Calculated properties

Crystal  Case  Method  Remark  Result
H₂(ads) on Rh(111)  -  rev-vdW-DF2  this method missed its lab check  E_ads (negative if bound) -0.47 eV
Ti(OiPr)4 adsorbed on bare cubic TaN(100), distorted  molecular adsorbate, areal density 0.65 nm⁻²  r²SCAN+rVV10  the thin slab distorts; the surface is metastable, as it has a lower form  shortest bond length between an O atom of the adsorbate and an Ta atom of the surface 2.08 Å; shortest bond length between an Ti atom of the adsorbate and an N atom of the surface 2.00 Å; maximum change in Ti–O bond length upon adsorption 0.317 Å; maximum change in C–O bond length upon adsorption 0.025 Å